Calculated properties

| Formula | Symmetry | System | Functional | Volume per atom [Å3/atom] |
|---|---|---|---|---|
| Ca2YS3 | P-3m1 | -1.5% uniaxial strain along [0001] | PBEsol | 21.3 |